DFT results

diamond cubic Si (space group Fd-3m), Tl on Si's site, charge 0, spin 1/2, about C3v symmetry, nucleus: Si with 4 Si at 2.35 to 2.36 Å, 5.82 Å from the atom with the most spin, mean of 3 alike / DD-PBE0 on HSE06 geometries (remark: probably depends on the cell's size; the isotropic part lacks core polarization) / ²⁹Si a_iso -2.28 MHz / anisotropic part b of the silicon-29 hyperfine interaction (where A∥ = a + 2b) -1.63 MHz
β-trisilicon tetranitride, (P_Si–P_Si) defect complex, charge +1, spin 1/2, about C1 symmetry, nucleus: Si with 4 N at 1.72 to 1.75 Å, 5.99 Å from the atom with the most spin / r2SCAN on HSE06 geometries (remark: this charge is never the stable one; the isotropic part lacks core polarization) / ²⁹Si a_iso -26.4 MHz / anisotropic part b of the silicon-29 hyperfine interaction (where A∥ = a + 2b) -1.56 MHz
hafnon (hafnium orthosilicate), Si_Hf defect, charge +2, spin 1, about C1 symmetry, nucleus: Si with 5 O at 1.70 to 1.91 Å and 1 Si at 2.52 Å, part of the defect, 2.68 Å from the atom with the most spin / PBEsol on HSE06 geometries (remark: a lower, rearranged state exists; the isotropic part lacks core polarization) / ²⁹Si a_iso 1.85 MHz / anisotropic part b of the silicon-29 hyperfine interaction (where A∥ = a + 2b) -0.12 MHz
4H-carborundum, (Cl_C–V_Si) defect complex, 4H polytype, charge +2, spin 3/2, on the hexagonal site of Si and the quasi-cubic site of C, about Cs symmetry, nucleus: Si with 4 C at 1.85 to 1.90 Å, 1.85 Å from the atom with the most spin, mean of 2 alike / DD-PBE0 on HSE06 geometries (remark: a state with opposed spins is lower; the ground state is unsure; the isotropic part lacks core polarization) / ²⁹Si a_iso 10.2 MHz / anisotropic part b of the silicon-29 hyperfine interaction (where A∥ = a + 2b) -0.13 MHz